DFT results

formula  symmetry  case  method  hole mass by G0W0, in the lightest direction [mₑ]  hole mass by G0W0, in the heaviest direction [mₑ]  assured density-of-states mass of the holes by G0W0 [mₑ]  complexity factor of the holes by G0W0  assured complexity factor of the holes by G0W0
In₃PTe₃  Pmn2₁  start: HSE06, carriers: holes  G₀W₀@HSE06  0.20  16.1  0.67  1.8  1.8
AgAlSeS  I2₁2₁2₁  start: r²SCAN, carriers: holes  G₀W₀@r2SCAN  1.14  1.46  1.36  1.3  1.1
AgMg₂GaS₄  Pmn2₁  start: r²SCAN, carriers: holes  G₀W₀@r2SCAN  1.74  4.25  4.21  4.0  1.9